When a Zn atom (bonded to 4 O at 1.92 to 2.22 Å) in InGaZnO4 (amorphous, low density, 5.53 g/cm³) (quenched, defect-free, sample ID 2) is calculated with r2SCAN with semicore states (remark: such values missed their lab check; a learned potential made the glass), the ⁶⁷Zn quadrupole coupling C_Q (eQV_zz/h) is -27.1 MHz.